Sr₂NiCoO₆ (space group I4/mmm, #139) / r2SCAN+U / calculated E_g 0.00 eV
Tl₅Ni₂Cl₉ (space group C2/m, #12) / r2SCAN+U / E_form -1.08 eV/atom
rubidium magnesium trifluoride (RbMgF₃) (space group P6₃/mmc, #194) / DFT (r2SCAN) / total magnetic moment per atom 0.00 μB per atom
MoTcFeB₂ (space group Cmmm, #65), transition: Néel / PBE linear response, mean field / molecular-field Néel point from a linear-response calculation 415 K
CsPdBr₃ (space group Pm3̄m, #221) / r2SCAN+rVV10 / energy required to release solid Br 0.73 eV per Br atom / weight loss as bromine in the first decomposition step 33.4 %
Na₂PuF₈ (space group I4/mmm, #139) / DFT (r2SCAN) / total magnetic moment per atom 0.18 μB per atom
Tc3S2Br5 (space group R3) / hybrid DFT (HSE06) / calculated lowest direct bandgap 1.95 eV
UTaN₂ (space group Pnma, #62) / DFT (r2SCAN) / bulk modulus 252 GPa
AISe (AgInSe₂) (space group Ibam, #72) / r2SCAN+rVV10 / E_form -0.40 eV/atom; vs expt.: AgInSe2 (I-42d): formation enthalpy -241.8 kJ/mol, or -0.6265 eV/atom
S₂O₃Br₃Cl (space group P1̄, #2) / r2SCAN+D4 / total magnetic moment per atom 0.00 μB per atom
Ni₃P₄S₂ (space group P2₁/c, #14) / DFT (r2SCAN) / total magnetic moment per atom 0.00 μB per atom
Bi3SBr7 (space group P3m1) / hybrid DFT (HSE06) / calculated E_g 2.96 eV
Sr2CrSbO6 (space group C2/m) / r2SCAN+U / E_form -2.62 eV/atom
KScS₂ (space group R3̄m, #166) / hybrid DFT (HSE06) / E_form -1.95 eV/atom
CsWSbO6 (space group Ima2) / PET-OMAD, Reuss's bound at 300 K (on a structure that the potential relaxed and DFT didn't) / Reuss-averaged bulk modulus B_R at 300 K (ML potential) 107 GPa
Li₂FeO₃ (space group Cc, #9) / r2SCAN+U / FM stabilisation energy against the most favourable competing order -14 meV per magnetic atom
Rb₂BaPb (space group Fm3̄m, #225) / hybrid DFT (HSE06) / calculated E_g 0.00 eV
SrMnF₆ (space group R3̄m, #166) / r2SCAN+U / maximum magnetic moment on an individual atom 2.49 μ_B / μ_0M 0.35 T / FM stabilisation energy against the most favourable competing order 0.0 meV per magnetic atom
Ni3CuAs2Se2 (space group P-3m1) / DFT (r2SCAN) / total magnetic moment per atom 0.00 μB per atom
LaCuAs (space group P6₃/mmc, #194) / DFT-PBE / E_form -0.94 eV/atom
HfCuSi₂ (space group P4/nmm, #129) / DFT-PBE / mass per unit volume 8.08 g cm⁻³ / signed distance to the hull of all other phases (positive above) 2 meV atom⁻¹ / cohesive energy (E_coh) 5.23 eV/atom / DOS at E_F 0.38 per eV per atom
LiCuFe₄O₈ (space group C2/m, #12) / DFT (r2SCAN) / calculated E_g 0.00 eV
SrGa₂Ge₄ (space group Cmc2₁, #36) / DFT (r2SCAN) / mass per unit volume 5.51 g cm⁻³ / signed distance to the hull of all other phases (positive above) -11 meV atom⁻¹ / DOS at E_F 0.01 per eV per atom
CdInBr3 (space group Cmcm) / a fit to the RPA's screening (on r2SCAN's bands) / range-separation parameter μ 1.19 Å⁻¹